Q: What does LAK on r2SCAN geometries give for an O atom (neighbours Ga at 1.80 Å (which has 3 O), Zn at 1.97 Å (4 O), Zn at 2.00 Å (4 O); 2.63 Å from the defect) at an O vacancy (charge +1; the missing O was bonded to 2 Ga and 1 Zn; nearest metals Ga at 1.8 Å, Ga at 1.8 Å, Zn at 2.2 Å, Ga at 3.2 Å and In at 3.4 Å) in low-density amorphous InGaZnO4 (5.24 g/cm³) (remark: not checked against measurements; a learned potential made the glass; this form is never the stable one in HSE06)?
A: The A_iso(¹⁷O) is -49.4 MHz, the ¹⁷O hyperfine tensor eigenvalue closest to zero is -37.9 MHz, the ¹⁷O hyperfine tensor eigenvalue of second-largest magnitude is -38.3 MHz and the ¹⁷O hyperfine principal value (largest in magnitude) is -71.9 MHz.